| compound | case | functional | remark | result |
|---|---|---|---|---|
| amorphous ternary oxide containing gallium and zinc in a mole ratio of 1 to 2 | O atom (bonded to 2 Ga; 3.83 Å from the defect) at an O vacancy holding two H (charge +2; as one H on metal and a hydroxyl; the missing O was bonded to 2 Ga and 1 Zn; nearest metals Ga at 1.8 Å, Ga at 1.9 Å, Zn at 2.3 Å, Zn at 2.7 Å and Zn at 3.6 Å) | r2SCAN | not checked against measurements; a learned potential made the glass; without the cell's charged background, about 0.2 eV higher per unit of positive charge; with the core hole its sign may differ | initial-state O 1s core-level shift (CLS) from the mean O binding energy in the defect-free film -0.76 eV; O 1s binding energy shift in the initial-state approximation, relative to the same atom without the defect 0.13 eV |
| amorphous InGaZnO4 of low density (5.53 g/cm³) | O atom (bonded to 2 In, 1 Ga and 1 Zn; 2.38 Å from the defect) at an O vacancy (charge +2; the missing O was bonded to 2 In and 1 Ga; nearest metals In at 2.1 Å, In at 2.5 Å, Ga at 2.6 Å, Ga at 3.2 Å and Zn at 3.6 Å) | r2SCAN | not checked against measurements; a learned potential made the glass; includes a lasting rearrangement of the glass; without the cell's charged background, about 0.2 eV higher per unit of positive charge; with the core hole its sign may differ | initial-state O 1s core-level shift (CLS) from the mean O binding energy in the defect-free film 0.90 eV; O 1s binding energy shift in the initial-state approximation, relative to the same atom without the defect 0.57 eV |
| amorphous In-Ga-Zn-O (In:Ga:Zn = 4:2:3) | O atom (bonded to 4 Zn; 3.87 Å from the defect) at interstitial H (charge -1; as a hydroxyl; nearest metals Zn at 2.4 Å, Ga at 2.5 Å, Zn at 3.0 Å, In at 3.2 Å and Ga at 3.3 Å) | r2SCAN | not checked against measurements; a learned potential made the glass; it may ionize in a larger cell; metals trap two of the electrons, and in HSE06 such forms are almost never as stable as charge +1; includes a lasting rearrangement of the glass; without the cell's charged background, about 0.2 eV higher per unit of positive charge; with the core hole its sign may differ | initial-state O 1s core-level shift (CLS) from the mean O binding energy in the defect-free film 0.31 eV; O 1s binding energy shift in the initial-state approximation, relative to the same atom without the defect 0.12 eV |
| amorphous In-Ga-Zn-O (In:Ga:Zn = 2:2:1) | O atom (of a hydroxyl; neighbours Zn at 2.02 Å (which has 4 O), In at 2.12 Å (5 O); H at 0.978 Å; 0.98 Å from the defect) at interstitial H (charge +1; as a hydroxyl; nearest metals Zn at 2.4 Å, In at 2.4 Å, Zn at 2.6 Å, Ga at 2.7 Å and Zn at 2.9 Å) | r2SCAN | not checked against measurements; a learned potential made the glass; without the cell's charged background, about 0.2 eV higher per unit of positive charge; with the core hole its sign may differ | initial-state O 1s core-level shift (CLS) from the mean O binding energy in the defect-free film 0.73 eV; O 1s binding energy shift in the initial-state approximation, relative to the same atom without the defect 1.07 eV |
| amorphous In-Ga-Zn-O (In:Ga:Zn = 2:1:1) | O atom (bonded to 1 In and 3 Zn; 3.29 Å from the defect) at interstitial H (charge -1; as a hydroxyl; nearest metals Zn at 2.5 Å, Zn at 2.6 Å, In at 2.6 Å, In at 2.8 Å and Ga at 2.8 Å) | r2SCAN | not checked against measurements; a learned potential made the glass; metals trap two of the electrons, and in HSE06 such forms are almost never as stable as charge +1; includes a lasting rearrangement of the glass; without the cell's charged background, about 0.2 eV higher per unit of positive charge; with the core hole its sign may differ | initial-state O 1s core-level shift (CLS) from the mean O binding energy in the defect-free film 0.32 eV; O 1s binding energy shift in the initial-state approximation, relative to the same atom without the defect 0.15 eV |
| amorphous In-Ga-Zn-O (In:Ga:Zn = 1:3:2) | O atom (bonded to 1 In and 2 Ga; 3.10 Å from the defect) at an O vacancy (charge 0; the missing O was bonded to 1 In, 1 Ga and 1 Zn; nearest metals Ga at 1.4 Å, Zn at 1.6 Å, In at 2.4 Å, Ga at 3.1 Å and In at 3.4 Å) | r2SCAN | not checked against measurements; a learned potential made the glass; with the core hole its sign may differ | initial-state O 1s core-level shift (CLS) from the mean O binding energy in the defect-free film 0.07 eV; O 1s binding energy shift in the initial-state approximation, relative to the same atom without the defect -0.36 eV |
| amorphous In-Ga oxide (In:Ga = 1:5) | O atom (bonded to 3 Ga; 3.99 Å from the defect) at an O vacancy (charge +2; the missing O was bonded to 3 Ga; nearest metals Ga at 2.1 Å, Ga at 2.6 Å, Ga at 2.7 Å, Ga at 3.1 Å and Ga at 3.4 Å) | r2SCAN | not checked against measurements; a learned potential made the glass; includes a lasting rearrangement of the glass; without the cell's charged background, about 0.2 eV higher per unit of positive charge; with the core hole its sign may differ | initial-state O 1s core-level shift (CLS) from the mean O binding energy in the defect-free film -0.41 eV; O 1s binding energy shift in the initial-state approximation, relative to the same atom without the defect -0.05 eV |
| amorphous In-Ga-Zn oxide (In:Ga:Zn = 3:2:1) | O atom (bonded to 3 In and 1 Zn; to 2 In and 1 Zn without the defect; 2.77 Å from the defect) at an O vacancy holding one H (charge +1; as H on metal; the missing O was bonded to 2 In and 2 Ga; nearest metals Ga at 2.1 Å, In at 2.2 Å, In at 2.2 Å, Ga at 2.4 Å and In at 3.5 Å) | r2SCAN | not checked against measurements; a learned potential made the glass; without the cell's charged background, about 0.2 eV higher per unit of positive charge; with the core hole its sign may differ | initial-state O 1s core-level shift (CLS) from the mean O binding energy in the defect-free film 0.17 eV; O 1s binding energy shift in the initial-state approximation, relative to the same atom without the defect 0.12 eV |
| amorphous In-Ga-Zn oxide (In:Ga:Zn = 10:1:1) | O atom (bonded to 3 In and 1 Ga; to 3 In without the defect; 2.63 Å from the defect) at interstitial H (charge -1; as H on metal; nearest metals In at 1.8 Å, In at 2.1 Å, In at 2.8 Å, In at 2.8 Å and In at 2.8 Å) | r2SCAN | not checked against measurements; a learned potential made the glass; usually not the lowest form at this charge; without the cell's charged background, about 0.2 eV higher per unit of positive charge; with the core hole its sign may differ | initial-state O 1s core-level shift (CLS) from the mean O binding energy in the defect-free film -0.45 eV; O 1s binding energy shift in the initial-state approximation, relative to the same atom without the defect -0.30 eV |
| amorphous In-Ga oxide (In:Ga = 2:1) | O atom (bonded to 3 In and 1 Ga; 2.95 Å from the defect) at an O vacancy (charge +2; the missing O was bonded to 2 In and 1 Ga; nearest metals Ga at 1.8 Å, In at 2.5 Å, In at 2.6 Å, In at 2.9 Å and In at 3.4 Å) | r2SCAN | not checked against measurements; a learned potential made the glass; includes a lasting rearrangement of the glass; without the cell's charged background, about 0.2 eV higher per unit of positive charge; with the core hole its sign may differ | initial-state O 1s core-level shift (CLS) from the mean O binding energy in the defect-free film 0.45 eV; O 1s binding energy shift in the initial-state approximation, relative to the same atom without the defect 0.12 eV |
| amorphous In-Ga-Zn-O (In:Ga:Zn = 1:1:2) | O atom (bonded to 2 Ga and 1 Zn; 3.35 Å from the defect) at an O vacancy holding one H (charge -1; as H on metal; the missing O was bonded to 1 In, 1 Ga and 2 Zn; nearest metals Zn at 1.9 Å, Zn at 1.9 Å, In at 2.5 Å, Ga at 2.9 Å and In at 3.4 Å) | r2SCAN | not checked against measurements; a learned potential made the glass; it may ionize in a larger cell; metals trap two of the electrons, and in HSE06 such forms are almost never as stable as charge +1; includes a lasting rearrangement of the glass; without the cell's charged background, about 0.2 eV higher per unit of positive charge; with the core hole its sign may differ | initial-state O 1s core-level shift (CLS) from the mean O binding energy in the defect-free film -0.38 eV; O 1s binding energy shift in the initial-state approximation, relative to the same atom without the defect 0.11 eV |
| amorphous Ga2O3 | O atom (bonded to 3 Ga; 3.74 Å from the defect) at an O vacancy (charge +2; the missing O was bonded to 3 Ga; nearest metals Ga at 1.9 Å, Ga at 2.1 Å, Ga at 2.3 Å, Ga at 3.0 Å and Ga at 3.1 Å) | r2SCAN | not checked against measurements; a learned potential made the glass; includes a lasting rearrangement of the glass; without the cell's charged background, about 0.2 eV higher per unit of positive charge; with the core hole its sign may differ | initial-state O 1s core-level shift (CLS) from the mean O binding energy in the defect-free film 0.24 eV; O 1s binding energy shift in the initial-state approximation, relative to the same atom without the defect 0.22 eV |
| amorphous In-Ga-Zn-O (In:Ga:Zn = 1:4:1) | O atom (bonded to 3 Ga; 2.23 Å from the defect) at an O vacancy holding one H (charge -1; as H on metal; the missing O was bonded to 3 Ga; nearest metals Ga at 1.5 Å, Ga at 1.6 Å, Ga at 2.1 Å, Ga at 2.7 Å and Ga at 3.4 Å) | r2SCAN | not checked against measurements; a learned potential made the glass; metals trap two of the electrons, and in HSE06 such forms are almost never as stable as charge +1; without the cell's charged background, about 0.2 eV higher per unit of positive charge; with the core hole its sign may differ | initial-state O 1s core-level shift (CLS) from the mean O binding energy in the defect-free film -0.54 eV; O 1s binding energy shift in the initial-state approximation, relative to the same atom without the defect -0.12 eV |
| amorphous In-Ga-Zn oxide (In:Ga:Zn = 3:1:2) | O vacancy holding one H (charge -1; with two electrons trapped on metals) | r2SCAN | not checked against measurements; a learned potential made the glass; without the cell's charged background, about 0.2 eV higher per unit of positive charge; with the core hole its sign may differ; most sites may ionize in a larger cell; some sites include a lasting rearrangement of the glass; most sites are probably less stable than at charge +1 | mean of 10 per-site averages of the initial-state O 1s XPS binding energy shift for oxygen within 4 Å of the defect, with respect to the same atoms in its absence -0.05 eV; initial-state O 1s core-electron binding energy shift (ΔCEBE) from the same atoms in the defect-free host, averaged over O within 4 Å of the defect, minimum of 10 sites sampled -0.22 eV; initial-state ΔE$_{B}$(O 1s) (mean for the defect's O neighbors within 4 Å, referenced to the same atoms in the defect-free cell, highest of 10 sites) 0.12 eV |